According to r2SCAN+rVV10, tricarbonyl(1,3-cyclohexadiene)ruthenium adsorbed on Si(100)-(2×1), with one H on each dimer atom (1.18 nm² cell) has a change in the cell's dipole moment on adsorption (positive if its positive end points outward) of 0.19 e Å, a zero-point correction to the adsorption energy of 0.01 eV and a harmonic entropy of adsorption (250 °C, 1 bar) of -187 J/(mol K).

At the r2SCAN+rVV10 level, TiBr4 adsorbed on NH2/NH-terminated amorphous Si3N4 (4.3 NH2/nm², 4.3 NH/nm²) (1.16 nm² periodic slab model) (remark: includes a surface proton's move; one patch of a glass that a learned potential made; the slab has a lower form) shows a change in the cell's dipole moment on adsorption (positive if its positive end points outward) of -1.33 e Å, a zero-point correction to the adsorption energy of 0.07 eV and a harmonic entropy of adsorption (250 °C, 1 bar) of -189 J/(mol K).

According to r2SCAN+rVV10, 1-hexyne adsorbed on amorphous SiO2 with 4.1 OH per nm² (1.45 nm² cell) (remark: one patch of a glass that a learned potential made; the slab has a lower form) has a change in the cell's dipole moment on adsorption (positive if its positive end points outward) of 0.06 e Å, a zero-point correction to the adsorption energy of 0.03 eV and a harmonic entropy of adsorption (250 °C, 1 bar) of -173 J/(mol K).

At the r2SCAN+rVV10 level, (dimethylamino)trimethylsilane adsorbed on amorphous Al2O3 slab terminated by 7.2 F per nm² (1.11 nm² periodic slab model) (remark: one patch of a glass that a learned potential made; the slab has a lower form) shows a change in the cell's dipole moment on adsorption (positive if its positive end points outward) of 0.86 e Å, a zero-point correction to the adsorption energy of 0.13 eV and a harmonic entropy of adsorption (250 °C, 1 bar) of -223 J/(mol K).

According to r2SCAN+rVV10, H2 adsorbed on a full inhibitor layer of bis(dimethylamino)dimethylsilane (bound by SiMe2(NMe2)2 → SiC6H17N2* + ½ H2; 0.7 per nm²) on Co(0001) (clean surface) (1.47 nm² periodic slab model) (remark: includes a rearrangement of the surface) has a change in the cell's dipole moment on adsorption (positive if its positive end points outward) of -0.13 e Å, a change in work function on adsorption of 0.16 eV, a zero-point correction to the adsorption energy of 0.10 eV and a harmonic entropy of adsorption (250 °C, 1 bar) of -114 J/(mol K).

At the r2SCAN+rVV10 level, H2O adsorbed on a full inhibitor layer of butylphosphonic acid (bound by BuPO3H2 + OH* → PC4H10O3* + H2O; 4.5 per nm²) on hydroxylated monoclinic ZrO2 (-111) surface with a bridging OH density of 4.5 nm⁻² (1.33 nm² periodic slab model) (remark: the reference surface relaxed to a lower form) shows a change in the cell's dipole moment on adsorption (positive if its positive end points outward) of -0.18 e Å, a zero-point correction to the adsorption energy of 0.07 eV and a harmonic entropy of adsorption (250 °C, 1 bar) of -122 J/(mol K).

According to r2SCAN+rVV10, 2,2,6,6-tetramethyl-3,5-heptanedione (enol) adsorbed on bare TiN(100) slab (1.78 nm² periodic slab model) has a change in the cell's dipole moment on adsorption (positive if its positive end points outward) of -0.19 e Å, a change in work function on adsorption of 0.17 eV, a zero-point correction to the adsorption energy of -0.04 eV and a harmonic entropy of adsorption (250 °C, 1 bar) of -224 J/(mol K).

At the r2SCAN+rVV10 level, H2 adsorbed on a full inhibitor layer of 2,2,6,6-tetramethyl-3,5-heptanedione (enol) (bound by Hthd → C11H19O2* + ½ H2; 1.3 per nm²) on Cu(111) (clean surface) (1.48 nm² periodic slab model) shows a change in the cell's dipole moment on adsorption (positive if its positive end points outward) of 0.01 e Å, a change in work function on adsorption of -0.01 eV, a zero-point correction to the adsorption energy of 0.05 eV and a harmonic entropy of adsorption (250 °C, 1 bar) of -83 J/(mol K).

According to r2SCAN+rVV10, MoOCl4 adsorbed on Ru(0001), with a quarter layer of O in hcp hollows (2×2) (1.01 nm² cell) has a change in the cell's dipole moment on adsorption (positive if its positive end points outward) of -0.42 e Å, a change in work function on adsorption of 0.74 eV, a zero-point correction to the adsorption energy of 0.02 eV and a harmonic entropy of adsorption (250 °C, 1 bar) of -193 J/(mol K).

At the r2SCAN+rVV10 level, (1-ethyl-1,4-cyclohexadiene)(ethylbenzene)ruthenium adsorbed on W(110) (clean surface) (1.13 nm² periodic slab model) (remark: crowded by its periodic images; the adsorbed molecule has a nearly broken bond) shows a change in the cell's dipole moment on adsorption (positive if its positive end points outward) of 1.02 e Å, a change in work function on adsorption of -1.64 eV, a zero-point correction to the adsorption energy of -0.24 eV and a harmonic entropy of adsorption (250 °C, 1 bar) of -251 J/(mol K).

According to r2SCAN+rVV10, H2 adsorbed on a full inhibitor layer of benzaldehyde (bound by benzaldehyde → C7H5O* + ½ H2; 2.0 per nm²) on Mo(110) (clean surface) (1.54 nm² periodic slab model) has a change in the cell's dipole moment on adsorption (positive if its positive end points outward) of 0.01 e Å, a change in work function on adsorption of -0.02 eV, a zero-point correction to the adsorption energy of 0.10 eV and a harmonic entropy of adsorption (250 °C, 1 bar) of -117 J/(mol K).

According to r2SCAN+rVV10, bis(ethylcyclopentadienyl)ruthenium adsorbed on AlN(0001), with NH2 on three in four of the top Al atoms and NH3 on the rest (1.00 nm² cell) (remark: crowded by its periodic images; the polar slab has an unscreened field) has a change in the cell's dipole moment on adsorption (positive if its positive end points outward) of -0.09 e Å, a zero-point correction to the adsorption energy of 0.01 eV and a harmonic entropy of adsorption (250 °C, 1 bar) of -180 J/(mol K).

At the r2SCAN+rVV10 level, aniline adsorbed on aminated m-HfO2(001) with 3.8 bridging NH2/nm² and 3.8 bridging OH/nm² (1.06 nm² periodic slab model) (remark: the slab has a lower form) shows a change in the cell's dipole moment on adsorption (positive if its positive end points outward) of 0.20 e Å, a zero-point correction to the adsorption energy of 0.07 eV and a harmonic entropy of adsorption (250 °C, 1 bar) of -184 J/(mol K).

According to r2SCAN+rVV10, (dimethylamino)trimethylsilane adsorbed on hydroxylated rutile SnO2(110), with 4.7 terminal OH and 4.7 bridging OH per nm² (1.29 nm² periodic slab model) (remark: a lower, reacted state exists; sensitive to the slab's thickness) has a change in the cell's dipole moment on adsorption (positive if its positive end points outward) of 0.28 e Å, a zero-point correction to the adsorption energy of 0.03 eV and a harmonic entropy of adsorption (250 °C, 1 bar) of -184 J/(mol K).

At the r2SCAN+rVV10 level, HfCl4 adsorbed on 2×1 reconstruction of the Si0.5Ge0.5 (100) surface terminated with one hydrogen per dimerized atom (1.22 nm² periodic slab model) (remark: one random arrangement of the alloy) shows a change in the cell's dipole moment on adsorption (positive if its positive end points outward) of -0.27 e Å, a zero-point correction to the adsorption energy of 0.01 eV and a harmonic entropy of adsorption (250 °C, 1 bar) of -160 J/(mol K).

At the r2SCAN+rVV10 level, methylsilane adsorbed on Ge(100)-2×1:H, with a single H on every dimer atom (1.28 nm² periodic slab model) shows a change in the cell's dipole moment on adsorption (positive if its positive end points outward) of 0.09 e Å, a zero-point correction to the adsorption energy of 0.02 eV and a harmonic entropy of adsorption (250 °C, 1 bar) of -127 J/(mol K).